Compound & Case & Theory & Angle between the new bond and the bond to the leaving group [degrees] \\
\hline
first intermediate in the aqueous cleavage of the Sn-O bond of Sn(CH3)(OH)2-OSn(OH)2CH3 (a cluster model of a tin-oxo resist) by two HF & 3 further explicit waters, etchant at 1 mol/L, its parts already together, a path on which the metal first binds the new group; at this point: with the bond whole and a new group other than water on the metal & B3LYP-D4/C-PCM & 78 \\